First-principles data

Crystal; Case; Theory; Remark; BDE at 0 K [eV]
gas-phase dissociation SiEt2Cl → SiEt2 + Cl; -; ωB97M-V//ωB97X-D3(BJ); not checked against measurements; 3.72
unimolecular decomposition of TiH2F2(g) to TiH2F(g) and F(g); -; B2GP-PLYP-D3(BJ)//ωB97X-D3(BJ); not checked against measurements; 6.09
reaction SnH3(NCO)(g) → SnH3(g) + NCO(g); -; ωB97M-V//ωB97X-D3(BJ); not checked against measurements; 3.87
the gas-phase dissociation SnF2I → SnFI + F; -; ωB97M-V//ωB97X-D3(BJ); not checked against measurements; 2.97
the gas-phase dissociation Mo(EtCp)2H2 → Mo(EtCp)2H + H; -; r2SCAN-D4//ωB97X-D3(BJ); not checked against measurements; 2.76
reaction GaF2(OH)(g) → GaF2(g) + OH(g); -; PBE0-D3(BJ)//ωB97X-D3(BJ); not checked against measurements; 4.06
gas-phase dissociation SnMeCl → SnCl + CH3; -; CCSD(T)//ωB97X-D3(BJ); not checked against measurements; 2.37
gas-phase dissociation EtCp → C7H8 (SMILES CCC1=CC=C[C]1) + H; parent molecule: ethylcyclopentadienyl radical; PBE0-D3(BJ)//ωB97X-D3(BJ); not checked against measurements; 4.75
dissociation of gaseous TiF into Ti and F atoms; -; PBE0-D3(BJ)//ωB97X-D3(BJ); "not checked against measurements; a ground state's spin is unsure"; 6.05
unimolecular decomposition of MgClBr(g) to MgCl(g) and Br(g); -; ωB97M-V//ωB97X-D3(BJ); not checked against measurements; 4.11
the gas-phase dissociation Ru(allyl)Br → RuBr + allyl; -; PBE0-D3(BJ)//ωB97X-D3(BJ); not checked against measurements; 3.04
unimolecular decomposition of RuFCl(g) to RuCl(g) and F(g); -; ωB97M-V//ωB97X-D3(BJ); not checked against measurements; 4.72
gas-phase dissociation MoO2(OMe) → MoO2 + OCH3; -; CCSD(T)//ωB97X-D3(BJ); "not checked against measurements; some of this molecule's thresholds have a large triples correction"; 4.55
unimolecular decomposition of CrO2I2(g) to CrOI2(g) and O(g); -; PBE0-D3(BJ)//ωB97X-D3(BJ); "not checked against measurements; the double hybrid and the other functionals disagree"; 3.73
gas-phase dissociation SiH(OMe) → SiH + OCH3; -; r2SCAN-D4//ωB97X-D3(BJ); not checked against measurements; 4.40
gas-phase dissociation CH2=C=O → CHCO + H; parent molecule: ketene; r2SCAN-D4//ωB97X-D3(BJ); not checked against measurements; 4.30